Calculated properties

Within PBEsol (partly with r²SCAN force constants) + T-matrix and Boltzmann transport, C on O's site in rutile GeO2 in P42/mnm (charge -1, 1 unpaired electron, no free-carrier scattering, 1e20 defects/cm³, averaged over directions) (remark: the same calculation in r2SCAN missed its lab check on dopants that give free carriers; leaves out scattering by the defect's spin or reorientation) is found to have a κ_lat at 300 K with the defects modeled as pure mass disorder of 44.8 W/(m·K).

The Al interstitial (Al(i)) in 4H-SiC (4H, q = +1, without phonon-carrier scattering, isotropic average) was studied in HSE06 (partly with r²SCAN force constants) + T-matrix and Boltzmann transport (remark: the same calculation in r2SCAN missed its lab check on dopants that give free carriers; the defect's scattering is probably a little low; from a small supercell, whose images affect the defect strongly), where its lattice thermal conductivity at 300 K for a defect concentration of 1 × 10¹⁷ cm⁻³ equals 470 W/(m·K), its phononic thermal conductivity at 300 K with 1 × 10¹⁸ defects per cubic centimeter equals 459 W/(m·K), its phonon contribution to the thermal conductivity at 300 K with 1 × 10¹⁹ defects per cm³ equals 383 W/(m·K) and its 300 K lattice thermal conductivity at a defect density of 1E20 cm-3 equals 214 W/(m·K).

Within HSE06 (partly with r²SCAN force constants) + T-matrix and Boltzmann transport, Se incorporated on the O sublattice (Se(O)) in beta-Ga2O3 in No. 12 (threefold-coordinated O site with two octahedral Ga neighbors, charge state +2, Se relaxed off-site, no free-carrier scattering, 1×10²⁰ defects/cm³, axes b < c < a) (remark: the same calculation in r2SCAN missed its lab check on dopants that give free carriers; the defect's scattering is probably a little low) is found to have a lattice contribution to the thermal conductivity parallel to a at 300 K of 9.60 W/(m·K), a lattice thermal conductivity along the b axis at 300 K of 13.8 W/(m·K) and a lattice contribution to the thermal conductivity normal to both the a and b axes at 300 K of 12.6 W/(m·K).

Pd on Ga's site in wurtzite GaN in P63mc (neutral, 3 unpaired electrons, 1e20 defects/cm³, averaged over directions) was studied in PBEsol (partly with r²SCAN force constants) + T-matrix and Boltzmann transport (remark: the same calculation in r2SCAN missed its lab check; leaves out scattering by the defect's spin or reorientation), where its 300 K lattice thermal conductivity with phonon MFPs boundary-limited to 20 nm equals 16.3 W/(m·K), its 300 K lattice thermal conductivity with phonon MFPs boundary-limited to 100 nm equals 35.3 W/(m·K) and its 300 K lattice thermal conductivity with phonon MFPs boundary-limited to 1000 nm equals 65.4 W/(m·K).

Cr incorporated on the Al sublattice (Cr(Al)) in w-AlN (charge state 0, 3 unpaired spins, defect concentration 1e20 cm⁻³, isotropic average) was studied in r²SCAN + T-matrix and Boltzmann transport (remark: this method missed its lab check; leaves out scattering by the defect's spin or reorientation), where its 300 K lattice thermal conductivity with phonon MFPs boundary-limited to 20 nm equals 29.4 W/(m·K), its 300 K lattice thermal conductivity with phonon MFPs boundary-limited to 100 nm equals 60.3 W/(m·K) and its 300 K lattice thermal conductivity with phonon MFPs boundary-limited to 1000 nm equals 94.5 W/(m·K).

As on O's site in ZnInGaO4 in R3m (ordered model, (1 Ga + 3 Zn)-coordinated O site, neutral, 1 unpaired electron, averaged over directions) was studied in PBEsol (partly with r²SCAN force constants) + T-matrix and Boltzmann transport (remark: the same calculation in r2SCAN missed its lab check; leaves out scattering by the defect's spin or reorientation; the real, disordered material conducts heat much less well), where its lattice thermal conductivity at 300 K for a defect concentration of 1 × 10¹⁷ cm⁻³ equals 22.7 W/(m·K), its phononic thermal conductivity at 300 K with 1 × 10¹⁸ defects per cubic centimeter equals 22.4 W/(m·K), its phonon contribution to the thermal conductivity at 300 K with 1 × 10¹⁹ defects per cm³ equals 20.0 W/(m·K) and its 300 K lattice thermal conductivity at a defect density of 1E20 cm-3 equals 13.2 W/(m·K).

W incorporated on the In sublattice (W(In)) in wurtzite InN in No. 186 (q = +3, defect density 1×10²⁰ cm⁻³, without phonon-carrier scattering, orientational average) was studied in r²SCAN + T-matrix and Boltzmann transport (remark: this method missed its lab check on dopants that give free carriers; the defect's scattering is probably a little low), where its 300 K lattice thermal conductivity with phonon MFPs boundary-limited to 20 nm equals 8.62 W/(m·K), its 300 K lattice thermal conductivity with phonon MFPs boundary-limited to 100 nm equals 17.2 W/(m·K) and its 300 K lattice thermal conductivity with phonon MFPs boundary-limited to 1000 nm equals 31.2 W/(m·K).

Within PBEsol (partly with r²SCAN force constants) + T-matrix and Boltzmann transport, K on Zn's site in wurtzite ZnO in P63mc (charge -1, no free-carrier scattering, 1e20 defects/cm³) (remark: the same calculation in r2SCAN missed its lab check on dopants that give free carriers; the defect's scattering is probably a little low) is found to have a lattice thermal conductivity perpendicular to the c axis at 300 K of 28.6 W/(m·K) and a phonon thermal conductivity parallel to the c-axis at T = 300 K of 31.9 W/(m·K).

Within HSE06 (partly with r²SCAN force constants) + T-matrix and Boltzmann transport, B incorporated on the P sublattice (B(P)) in cubic InP in No. 216 (defect conc. 1E20/cm³, zero charge, 2 unpaired e⁻) (remark: the same calculation in r2SCAN missed its lab check; leaves out scattering by the defect's spin or reorientation; rough, as its electronic state depends on the k-points) is found to have a 300 K lattice thermal conductivity with phonon MFPs boundary-limited to 20 nm of 3.52 W/(m·K), a 300 K lattice thermal conductivity with phonon MFPs boundary-limited to 100 nm of 6.78 W/(m·K) and a 300 K lattice thermal conductivity with phonon MFPs boundary-limited to 1000 nm of 10.9 W/(m·K).